beta-Ga₂O₃ (C2/m) containing 3.2×10²¹ iodine atoms per cubic centimeter in place of 5.56% of its oxygen atoms (periodic neutral dopants, site beside 3 Ga (1 of them tetrahedral), r2SCAN lattice of the undoped material, SOC not included) was studied in LAK on r2SCAN geometries (remark: not checked against measurements; the valence band edge is ill-defined), where its theoretical mean energy of the I p level in the gap (above the valence band edge) equals 0.64 eV, its theoretical bottom of the I p level in the gap (above the valence band edge) equals -0.13 eV, its theoretical top of the I p level in the gap (above the valence band edge) equals 1.12 eV, its filling of the I p level in the gap equals 100 % and its share on I of the I p level in the gap equals 39 %.